| formula | case | method | remark | initial-state Bader charge of Hf (no core hole) [e] | Hf Bader charge (core-hole state, incl. hole charge) [e] |
|---|---|---|---|---|---|
| HfO₂(1̄11) (monoclinic, fluorinated, F coverage 18.3 nm⁻²) | surface Hf atom (bonded to 5 F and 3 O; 2.1 Å below the adsorbate-free surface's top heavy atom) beside reacted HfI4 (split into HfI3 (on F) and I (on Hf)), adsorbed at an areal density of 0.76/nm² | r2SCAN on r2SCAN+rVV10 geometries | the surface is metastable, as it has a lower form; other products may be lower | 2.71 | 2.91 |